calcium ferrite-type MgAl2O4, antisite Al on the Mg sublattice (AlMg), at the allowed chemical potentials that minimize its formation energy by r2SCAN with HSE06 band edges → formation energy for EF in the middle of the band gap 0.88 eV
tetragonal copper magnesium gallium sulfide (CuMg2GaS4) in I-42m, #121, substitutional F impurity at the S site (FS) by r2SCAN with HSE06 band edges → ZPL energy for hole capture by the 0 charge state 1.83 eV, Franck–Condon shift for hole capture at charge 0 0.81 eV, average phonon energy ⟨ħω⟩ for hole trapping at a defect of charge 0 24 meV, HR factor S, lower limit (h⁺ capture, charge state 0) 33.9, classical barrier for nonradiative hole capture in charge state 0 0.31 eV, peak photon energy emitted if hole capture by the 0 charge state is radiative 1.01 eV
β-Si3N4, O–Hf complex (ON–HfSi) by DFT-HSE06 → metastable donor level (+/0) above Ev 4.02 eV, metastable donor level (+/0) below Ec 1.75 eV, metastable triple acceptor level (2-/3-) above Ev 3.64 eV, metastable triple acceptor level (2-/3-) below Ec 2.14 eV
triclinic NH4Zn4(NH3)(PO4)3(01-1) surface in P-1, #2, outermost layer H (out of H2O), subsurface O, HO (out of H2O) and N, from the bulk band edges by DFT-HSE06 → electron affinity χ 1.9 eV
tetragonal barium strontium fluoride (Ba4SrF10) in I4/m, #87, (120) facet, outermost layer Ba4SrF10, subsurface Ba4SrF10 by DFT-r2SCAN → E − E_VBM of occupied surface states 0.50 eV, scalar surface stress ½ Tr f (positive if tensile) 0.3 N/m
orthorhombic calcium tin arsenide (Ca5Sn2As6) in Pbam, #55, antisite As on the Sn sublattice (AsSn), at the allowed chemical potentials that minimize its formation energy by r2SCAN+rVV10 with HSE06 band edges → ΔEf(q = +1) with the Fermi energy at the VBM 0.59 eV, ΔEf(q = 0) with the Fermi energy at the VBM 0.87 eV, ΔEf(q = -1) with the Fermi energy at the VBM 1.37 eV
Sr2Cu0.25Pd0.75O3 in Immm, #71, substitutionally disordered alloy by DFT-r2SCAN → energy of mixing -3.4 meV atom⁻¹, alloy interaction parameter -0.108 eV per shared site, net spin magnetic moment per atom 0.00 μB/atom, crystal density 5.92 g/cm³, unit-cell volume increase over the Vegard value 0.0 %
Lu0.25Y0.75NiO3 in Pnma, random alloy by r2SCAN+U → mean separation between nearest-neighbor lutetium and oxygen atoms 2.36 Å, mean separation between nearest-neighbor yttrium and oxygen atoms 2.39 Å
cubic hafnium tungsten oxide (HfW2O8) in P2_13, #198, substitutional vanadium impurity at the Hf site by r2SCAN with HSE06 band edges → number of singly occupied orbitals in the +1 charge state 0.00, number of singly occupied orbitals in the 0 charge state 1, number of singly occupied orbitals in the -1 charge state 2, number of singly occupied orbitals in the -2 charge state 3
Ba2CaWO6 in I4/m, (101) surface, ending in half a plane of Ca over BaO by DFT-r2SCAN → outward displacement of the outermost Ca atoms relative to the slab centre -0.24 Å
NaCr3O8 in C2/m, (112) surface, ending in O over O by r2SCAN+U → E − E_VBM of occupied surface states 0.33 eV, scalar surface stress ½ Tr f (positive if tensile) 0.2 N/m
triclinic ruthenium molybdenum selenide (RuMo2Se4) in P-1, #2, vacant Ru site (VRu) by r2SCAN with HSE06 band edges (remark: further charges may be stable) → acceptor level (0/-) above Ev 0.17 eV, acceptor level (0/-) below Ec 0.74 eV, double acceptor level (-/2-) above Ev 0.79 eV, double acceptor level (-/2-) below Ec 0.12 eV
Sn0.929Hf0.071O2 in P42/mnm, random alloy by DFT-HSE06 → calculated band-gap energy 3.1 eV
BaWO4-II, substitutional Y impurity at the Ba site (YBa), Wyck. 4e, frac. coords [0.5, 0.56, 0.85] by r2SCAN with HSE06 band edges (remark: further charges may be stable) → donor level (+/0) above Ev 4.07 eV, donor level (+/0) below Ec 1.06 eV
trigonal strontium manganese antimonide (SrMn2Sb2) in P-3m1, #164, neutral vacant Sr site (VSr), Sr-rich regime by r2SCAN+rVV10 → defect formation enthalpy ΔHf 3.5 eV
monoclinic zirconium copper silicide (Zr4CuSi4) in C2/m, #12, (112) facet, outermost layer Si, subsurface ZrSi by DFT-r2SCAN → work function 4.1 eV